First-principles data

Calculations on interstitial H in zinc-blende ZnS [F-43m] (net spin 1 μB at charge 0 and 0 μB at charge -1) with DD-r2SCAN (remark: one charge is never the lowest (negative U); such values missed their lab check) yield an energy released on relaxing charge state 0 from the equilibrium geometry of charge state -1 to its own of 0.98 eV, a dimensionless Huang–Rhys coupling constant S for the defect relaxing in charge state 0 from its charge -1 geometry of 57, a ħω_eff, charge state q = 0, along the 0/-1 configuration coordinate of 16 meV, an energy released on relaxing charge state -1 from the equilibrium geometry of charge state 0 to its own of 1.05 eV, a dimensionless Huang–Rhys coupling constant S for the defect relaxing in charge state -1 from its charge 0 geometry of 50 and a ħω_eff, charge state q = -1, along the 0/-1 configuration coordinate of 20 meV.
Calculations on Bi on Ga's site in β-Ga2O3 [C2/m] (on the Ga site with 6 O neighbours at a mean 2.00 Å, net spin 0 μB at charge +2 and 1 μB at charge +1) with HSE06 (remark: such values missed their lab check) yield an energy released on relaxing charge state +2 from the equilibrium geometry of charge state +1 to its own of 1.19 eV, a dimensionless Huang–Rhys coupling constant S for the defect relaxing in charge state +2 from its charge +1 geometry of 24, a ħω_eff, charge state q = +2, along the +2/+1 configuration coordinate of 44 meV, an energy released on relaxing charge state +1 from the equilibrium geometry of charge state +2 to its own of 1.24 eV, a dimensionless Huang–Rhys coupling constant S for the defect relaxing in charge state +1 from its charge +2 geometry of 27 and a ħω_eff, charge state q = +1, along the +2/+1 configuration coordinate of 41 meV.
With HSE06, we obtain for a nearest-neighbor C_{As}–V_{Ga} pair in zincblende GaAs (N↑ − N↓ equivalent to 0 μB at q = 0 and 1 μB at q = -1, higher-lying local minimum at q = -1) (remark: the same atoms are lower as another defect; the pair isn't bound at some charges; such values missed their lab check) an energy released on relaxing charge state 0 from the equilibrium geometry of charge state -1 to its own of 0.39 eV and an energy released on relaxing charge state -1 from the equilibrium geometry of charge state 0 to its own of 0.48 eV.
Calculations on the point defect V_{Zr} in ZrSiO4 [I4_1/amd] (spin-polarized, total moment 1 μB at charge state +1 and 0 μB at charge state 0) with r2SCAN (remark: the spin is unsure; from an extrapolated curve; such values missed their lab check) yield an energy released on relaxing charge state +1 from the equilibrium geometry of charge state 0 to its own of 0.64 eV and a dimensionless Huang–Rhys coupling constant S for the defect relaxing in charge state +1 from its charge 0 geometry of 13.